substitutional La on the Zn site at the 180° domain wall lying in the (21-30) plane of wurtzite ZnO, an IDB* with a kink every 2½ cells, whose step moves those kinks, charge +1, one defect per 89 Å² of wall / LDA on r²SCAN+rVV10 geometries (remark: not checked against measurements; uncorrected for its images' field, which can attract the wall) / binding energy to the wall (positive if they attract) 0.121 eV / size of its energy difference between the two domains 0.000 eV
a vacancy of O at the 180° domain wall on (100) in polar orthorhombic (Pca21) Hf0.5Zr0.5O2, with the tetragonal pattern reversed and the polar layers in register, cations ordered in planes that alternate along c, charge +1, defect at (0.25, 0.75, 0.25) of the non-polar parent's cell, 3-fold O site, one defect per 51 Å² of wall / r²SCAN+rVV10 (remark: not checked against measurements; the wall doesn't stay at some places; the wall slides freely from some places; uncorrected for its images' field, which can attract the wall) / binding energy to the wall (positive if they attract) 0.528 eV
two Sc atoms substituting for Al, paired, at the 180° domain wall on (21-30) in wurtzite AlN, an IDB* with a kink every 2½ cells, whose step moves those kinks, charge 0, defect at (0.333, 0.667, 0) and (-0.333, 0.333, 0.5) of the non-polar parent's cell, one defect per 82 Å² of wall / r²SCAN+rVV10 (remark: not checked against measurements) / binding energy to the wall (positive if they attract) 0.015 eV / size of its energy difference between the two domains 0.000 eV
polar orthorhombic Pca2₁ ZrO2 with Al on an Zr site paired with a vacant O site at the 180° domain wall on (010), with the tetragonal pattern kept and the polar layers in register, charge +1, defect at (0, 0, 0) and (-0.25, -0.25, 0.25) of the non-polar parent's cell, 3-fold O site, one defect per 54 Å² of wall / LDA on r²SCAN+rVV10 geometries (remark: not checked against measurements; the wall slides freely from some places; uncorrected for its images' field, which can attract the wall) / binding energy to the wall (positive if they attract) 0.991 eV
La in place of Zr paired with a vacancy of O at the 180° domain wall on (100) in polar orthorhombic (Pca21) ZrO2, with the tetragonal pattern reversed and the polar layers in register, charge +1, defect at (0, 0, 0) and (0.25, -0.25, -0.25) of the non-polar parent's cell, 3-fold O site, one defect per 51 Å² of wall / HSE06 on r²SCAN+rVV10 geometries (remark: not checked against measurements; the wall slides freely from some places; the wall is held partway through a step, so it depends on the defects' spacing; uncorrected for its images' field, which can attract the wall) / binding energy to the wall (positive if they attract) 0.940 eV
Li-site Mg at the (11-20) 180° domain boundary in R3c LiNbO3, the Y wall, charge +1, defect at (0.25, 0.25, 0.25) of the non-polar parent's rhombohedral cell, one defect per 82 Å² of wall / r²SCAN on r²SCAN+rVV10 geometries (remark: not checked against measurements; uncorrected for its images' field, which can attract the wall) / binding energy to the wall (positive if they attract) 0.003 eV / size of its energy difference between the two domains 0.000 eV
substitutional Al on the Zn site at the 180° domain wall lying in the (10-10) plane of wurtzite ZnO, the zigzag inversion boundary IDB*, charge +1, one defect per 201 Å² of wall / HSE06 on r²SCAN+rVV10 geometries (remark: not checked against measurements; uncorrected for its images' field, which can attract the wall) / binding energy to the wall (positive if they attract) 0.117 eV / size of its energy difference between the two domains 0.003 eV
substitutional Ga on the Al site at the 180° domain wall lying in the (21-30) plane of wurtzite AlN, an IDB* with a kink every 2½ cells, whose step moves those kinks, charge 0, one defect per 82 Å² of wall / PBEsol on r²SCAN+rVV10 geometries (remark: not checked against measurements) / binding energy to the wall (positive if they attract) 0.001 eV / size of its energy difference between the two domains 0.000 eV
Si in place of Hf at the 180° domain wall on (110) in polar orthorhombic (Pca21) Hf0.5Zr0.5O2, with the tetragonal pattern reversed and the polar layers in register, cations ordered in planes that alternate along c, charge 0, defect at (0.5, 0.5, 0) of the non-polar parent's cell, one defect per 74 Å² of wall / PBEsol on r²SCAN+rVV10 geometries (remark: not checked against measurements) / binding energy to the wall (positive if they attract) 0.280 eV / size of its energy difference between the two domains 0.000 eV
missing O atom at the (010) 180° domain wall of ferroelectric orthorhombic HfO2 (space group Pca2₁), with the tetragonal pattern reversed and the polar layers in register, which is locally Pbca, charge +1, defect at (0.25, 0.75, 0.25) of the non-polar parent's cell, 3-fold O site, one defect per 53 Å² of wall / HSE06 on r²SCAN+rVV10 geometries (remark: not checked against measurements; uncorrected for its images' field, which can attract the wall) / binding energy to the wall (positive if they attract) 0.000 eV / size of its energy difference between the two domains 0.001 eV
substitutional Er on the Al site at the 180° domain wall lying in the (10-10) plane of wurtzite AlN, the zigzag inversion boundary IDB*, charge 0, one defect per 93 Å² of wall / PBEsol on r²SCAN+rVV10 geometries (remark: not checked against measurements) / binding energy to the wall (positive if they attract) 0.049 eV / size of its energy difference between the two domains 0.000 eV
O-site vacancy defect within a 180° ferroelectric domain wall lying in the (10-10) plane of wurtzite ZnO, the zigzag inversion boundary IDB*, charge +2, one defect per 201 Å² of wall / HSE06 on r²SCAN+rVV10 geometries (remark: not checked against measurements; uncorrected for its images' field, which can attract the wall) / binding energy to the wall (positive if they attract) 0.251 eV / size of its energy difference between the two domains 0.002 eV
V_Al–O_N defect pair at the 180° domain wall on the (21-30) plane of wurtzite AlN, an IDB* with a kink every 2½ cells, whose step moves those kinks, charge -2, defect at (0.333, 0.667, 0) and (0.333, 0.667, -0.5) of the non-polar parent's cell, one defect per 82 Å² of wall / r²SCAN on r²SCAN+rVV10 geometries (remark: not checked against measurements; the defect partly reverses its neighbours; uncorrected for its images' field, which can attract the wall) / binding energy to the wall (positive if they attract) 0.274 eV / size of its energy difference between the two domains 0.833 eV
a vacancy of N at the 180° domain wall on (10-10) in wurtzite AlN, the zigzag inversion boundary IDB*, at +2% biaxial strain across the polar axis, charge +1, one defect per 93 Å² of wall / r²SCAN on r²SCAN+rVV10 geometries (remark: not checked against measurements; uncorrected for its images' field, which can attract the wall) / binding energy to the wall (positive if they attract) 0.186 eV / size of its energy difference between the two domains 0.000 eV
Ge in place of Zr at the 180° domain wall on (010) in polar orthorhombic (Pca21) ZrO2, with the tetragonal pattern kept and the polar layers in register, charge 0, defect at (0, 0, 0) of the non-polar parent's cell, one defect per 54 Å² of wall / PBEsol on r²SCAN+rVV10 geometries (remark: not checked against measurements; the wall slides freely from some places) / binding energy to the wall (positive if they attract) 0.607 eV
substitutional Mg on the Al site at the 180° domain wall lying in the (21-30) plane of wurtzite AlN, an IDB* with a kink every 2½ cells, whose step moves those kinks, charge -1, one defect per 123 Å² of wall / r²SCAN+rVV10 (remark: not checked against measurements; uncorrected for its images' field, which can attract the wall) / binding energy to the wall (positive if they attract) 0.070 eV / size of its energy difference between the two domains 0.000 eV
H impurity replacing O at the 180° DW on (010) in the polar o-phase (Pca2_1) of Hf0.5Zr0.5O2, with the tetragonal pattern kept and the polar layers in register, cations ordered in planes that alternate along c, charge +1, defect at (0.25, 0.75, 0.25) of the non-polar parent's cell, 3-fold O site, one defect per 53 Å² of wall / r²SCAN on r²SCAN+rVV10 geometries (remark: not checked against measurements; uncorrected for its images' field, which can attract the wall) / binding energy to the wall (positive if they attract) 0.055 eV / size of its energy difference between the two domains 0.018 eV
Al in place of Hf at the 180° domain wall on (100) in polar orthorhombic (Pca21) HfO2, with the tetragonal pattern kept and the polar layers in register, charge -1, defect at (0, 0, 0) of the non-polar parent's cell, one defect per 51 Å² of wall / HSE06 on r²SCAN+rVV10 geometries (remark: not checked against measurements; the fixed cell favours places midway through a step; uncorrected for its images' field, which can attract the wall) / binding energy to the wall (positive if they attract) 0.052 eV
Y in place of Hf paired with a vacancy of O at the 180° domain wall on (010) in polar orthorhombic (Pca21) Hf0.5Zr0.5O2, with the tetragonal pattern kept and the polar layers in register, cations ordered in planes that alternate along c, charge +1, defect at (0, 0, 0) and (-0.25, -0.25, 0.25) of the non-polar parent's cell, 3-fold O site, one defect per 53 Å² of wall / LDA on r²SCAN+rVV10 geometries (remark: not checked against measurements; the wall slides freely from some places; uncorrected for its images' field, which can attract the wall) / binding energy to the wall (positive if they attract) 1.315 eV
Be in place of Al at the 180° domain wall on (21-30) in wurtzite AlN, an IDB* with a kink every 2½ cells, whose step moves those kinks, charge -1, one defect per 82 Å² of wall / r²SCAN on r²SCAN+rVV10 geometries (remark: not checked against measurements; uncorrected for its images' field, which can attract the wall) / binding energy to the wall (positive if they attract) 0.156 eV / size of its energy difference between the two domains 0.000 eV
Al in place of Hf at the 180° domain wall on (010) in polar orthorhombic (Pca21) Hf0.5Zr0.5O2, with the tetragonal pattern kept and the polar layers in register, cations ordered in planes that alternate along c, at +1% biaxial strain across the polar axis, charge -1, defect at (0, 0, 0) of the non-polar parent's cell, one defect per 53 Å² of wall / r²SCAN+rVV10 (remark: not checked against measurements; the wall slides freely from some places; the wall is held partway through a step, so it depends on the defects' spacing; uncorrected for its images' field, which can attract the wall) / binding energy to the wall (positive if they attract) 0.356 eV
Gd impurity replacing Hf at the 180° DW on (010) in the polar o-phase (Pca2_1) of Hf0.5Zr0.5O2, with the tetragonal pattern reversed and the polar layers in register, which is locally Pbca, cations ordered in planes that alternate along c, charge -1, defect at (0, 0, 0) of the non-polar parent's cell, one defect per 53 Å² of wall / LDA on r²SCAN+rVV10 geometries (remark: not checked against measurements; uncorrected for its images' field, which can attract the wall) / binding energy to the wall (positive if they attract) 0.044 eV / size of its energy difference between the two domains 0.000 eV
B in place of Al at the 180° domain wall on (10-10) in wurtzite AlN, the zigzag inversion boundary IDB*, at +4% biaxial strain across the polar axis, charge 0, one defect per 94 Å² of wall / r²SCAN on r²SCAN+rVV10 geometries (remark: not checked against measurements) / binding energy to the wall (positive if they attract) 0.057 eV / size of its energy difference between the two domains 0.000 eV
polar orthorhombic Pca2₁ HfO2 with Y on an Hf site paired with a vacant O site at the 180° domain wall on (010), with the tetragonal pattern reversed and the polar layers in register, which is locally Pbca, charge +1, defect at (0, 0, 0) and (-0.25, -0.25, -0.25) of the non-polar parent's cell, 3-fold O site, one defect per 53 Å² of wall / r²SCAN on r²SCAN+rVV10 geometries (remark: not checked against measurements; uncorrected for its images' field, which can attract the wall) / binding energy to the wall (positive if they attract) -0.012 eV / size of its energy difference between the two domains 0.637 eV